We ran transition-state theory on ωB97M-V//r²SCAN+rVV10 on the etch step (*NH)(*O)2SiF + HF(g) → (*O)2SiF2···*NH2 (HF adding across the Si-N back bond; NH in place of one of the site's O neighbours) on α-cristobalite SiO2(101) with 4.9 single silanols per nm² (1.63 nm² cell) (remark: r2SCAN+rVV10 missed its lab check on barriers) and found that its log10 of the rate of crossing the barrier in s⁻¹ (from the gas at 1 Torr, per free site, 25 °C) is -9.0, its log10 of the rate of crossing the barrier in s⁻¹ (from the gas at 1 Torr, per free site, 250 °C) is -4.1, its log10 of the rate of crossing the barrier in s⁻¹ (from the gas at 1 Torr, per free site, 600 °C) is -1.5, its log10 of the rate constant of crossing the barrier in s⁻¹ (from the adsorbed state, 25 °C) is -5.1, its log10 of the rate constant of crossing the barrier in s⁻¹ (from the adsorbed state, 250 °C) is 2.4 and its log10 of the rate constant of crossing the barrier in s⁻¹ (from the adsorbed state, 600 °C) is 6.4.
We ran RPBE//r²SCAN+rVV10 on the removal of one surface atom as SiCl2(g) on silicon (100) surface, initially bare with p(2×2) buckled dimers, with 3.4 × 10¹⁴ Cl atoms/cm² adsorbed (1.18 nm² cell) (remark: not checked against measurements; an upper bound) and found that its removal energy (at the easiest site found, with any ligands taken from the surface) is 4.06 eV.